crystal; space group; method; remark; top zone-centre optical mode [cm-1]
Fe6Pt5Ni; Immm; EAM (force field); without LO-TO splitting; 246
Cd4HgS3Se2; Imm2; PBEsol; without LO-TO splitting; 284